{"formula": "germanium (Ge)", "case": "ruthenium on a lattice site, approximately trigonal (C_3v) centre, charge q = -1, spin state S = 1/2, lattice constants from experiment", "xc": "DD-PBE0 on HSE06 geometries", "remark": "sensitive to the k-mesh", "net spin on all the Ge atoms [electrons]": 0.71, "net spin on all the Ru atoms [electrons]": 0.29}